{"formula": "Cu2SbPS8", "sg": "C2, monoclinic", "xc": "HISS", "remark": "doubtful: it includes the strain energy of another functional's geometry", "alloy formation enthalpy from the P-1 parent compounds CuPS4 and CuSbS4 [meV/atom]": -1.291}